DFT results

When Li2BaSrBi2 (P-3m1) is calculated with PET-OMat-S (machine-learned potential), the formation energy from the elements is -0.81 eV/atom.
When rhombohedral Zr₂Ta₃Fe intermetallic (R3̄m) is calculated with MACE-MPA-0 (machine-learned potential), the formation energy from the elements is -0.04 eV/atom.
When A15 Nb₃Ga is calculated with r²SCAN, the formation energy from the elements is -0.24 eV/atom.
When tetragonal ScGeSe (P4/nmm) is calculated with r²SCAN, the formation energy from the elements is -1.19 eV/atom.
We ran r²SCAN on tetragonal Rb₂TeCl₂Br₄ (I4/m) and found that its formation energy from the elements is -1.37 eV/atom.
We ran PET-MAD-S 1.6 (machine-learned potential) on monoclinic Ba₃In₂As₄ (barium indium arsenide) (C2/m) and found that its formation energy from the elements is -1.06 eV/atom.
We ran r²SCAN on tetragonal TiTa₂Mo₃ intermetallic (P4/mmm) and found that its formation energy from the elements is -0.12 eV/atom.
We ran MS-PBEl on orthorhombic MnCo₃Ru₂ intermetallic (Amm2) (remark: doubtful: it includes the strain energy of another functional's geometry) and found that its formation energy from the elements is 0.18 eV/atom.
When monoclinic Ag₃PTe₂S₂ (Pc) is calculated with PBEsol+D3 (remark: doubtful: it includes the strain energy of another functional's geometry), the formation energy from the elements is 0.03 eV/atom.
When orthorhombic CaAg₄P₂ (calcium silver phosphide) (Cmmm) is calculated with HSE, the formation energy from the elements is -0.32 eV/atom.
We ran WC on monoclinic MgLaCuAsP (Cm) (remark: doubtful: it includes the strain energy of another functional's geometry) and found that its formation energy from the elements is -0.85 eV/atom.
When Au2GeSb (Pmmn) is calculated with PET-MAD-S 1.6 (machine-learned potential), the formation energy from the elements is 0.09 eV/atom.